Ga2TeS2 (space group I4_1md)
functional: r2SCAN
cell volume per atom: 26.1 Å³/atom

ErNi2B (space group P6_222)
functional: r2SCAN
compression modulus: 152 GPa

MgFeCrO4 (space group P4_122)
functional: r2SCANh
computed band gap E_g: 2.63 eV

Sc8N5 (space group R-3m)
functional: r2SCAN
compression modulus: 123 GPa